{"compound": "gas-phase electron-impact dissociative ionization SnHI + e⁻ → H⁺ + SnI + 2e⁻", "method": "PBE0-D3(BJ)//ωB97X-D3(BJ)", "remark": "not checked against measurements", "thermochemical threshold at 0 K [eV]": 16.02}
{"compound": "erbium-doped HfO₂ in the polar Pca2_1 phase, Er on 18.8% of cation sites with compensating V_O on 4.69% of O sites", "system": "at zero stress, single quasirandom Hf₂₆Er₆O₆₁ supercell without domain walls, tensor axes: 1 long axis, 3 along P (P = 0 in fluorite)", "method": "DFT-r2SCAN", "remark": "not checked against measurements; the polar phase is strongly distorted", "elastic constant C11 [GPa]": 342, "elastic constant C22 [GPa]": 404, "elastic constant C33 [GPa]": 403, "elastic constant C23 [GPa]": 133, "elastic constant C13 [GPa]": 111, "elastic constant C12 [GPa]": 124}
{"compound": "beta-trisilicon tetranitride", "space_group": "P6₃/m", "system": "Si vacancy (V_Si), total magnetic moment 1 μB for q = -1 and 0 μB for q = -2", "method": "HISS", "remark": "this method missed its lab check", "transition level ε(−/2−) measured from the VBM [eV]": 2.23, "transition level ε(−/2−) measured down from the CBM [eV]": 4.39}
{"compound": "pristine AlN(101̄0) after adsorption of 3.2 HF/nm²", "system": "0.93 nm² surface cell", "method": "r2SCAN+rVV10", "energy of the highest occupied electronic state in the slab's upper half, with the vacuum level at zero [eV]": -6.98, "LUMO energy of the top half of the slab with respect to the vacuum level [eV]": -3.23}
{"compound": "aqueous [Ni(C2H4NO2)2(H2O)2]", "system": "octahedral, triplet, ligand bound by 2 amine N and 2 carboxyl O; ligand, in any protonation state: glycinate", "method": "ωB97M-V/SMD//B3LYP-D4 with no outer waters", "highest occupied MO energy [eV]": -9.171, "LUMO eigenvalue (state may have diffuse character) [eV]": 0.672, "Gibbs energy of solvation in a continuum solvent [kJ/mol]": -245.1, "dipole magnitude [D]": 20.77}
{"compound": "La-doped zinc-blende GaN (33.3% of cations replaced)", "system": "fully relaxed Ga₃₂La₁₆N₄₈ supercell, one special quasi-random structure", "method": "r2SCAN+rVV10", "remark": "not checked against measurements; sensitive to the k-mesh or electronic state", "E − Ewz [meV per formula unit]": 39.6}
{"compound": "nickel monoaluminide", "space_group": "Pm3̄m", "system": "vacancy-mediated Fe diffusion, occupying the Ni lattice site, associated with a missing Ni atom", "method": "PBEsol on r2SCAN geometries", "local magnetic moment on Fe in the transition state [Bohr magnetons]": 0.1}
{"compound": "amorphous In-Ga oxide (In:Ga = 1:1)", "system": "Ga atom (bonded to 5 O; 3.48 Å from the defect) at an O vacancy holding two H (charge 0; as two H on metals; the missing O was bonded to 1 In and 2 Ga; nearest metals Ga at 1.9 Å, Ga at 2.0 Å, In at 2.2 Å, In at 3.2 Å and Ga at 3.2 Å)", "method": "HSE06 on r2SCAN geometries", "remark": "such values missed their lab check; a learned potential made the glass", "NQCC C_Q for Ga-71 [MHz]": -25.9}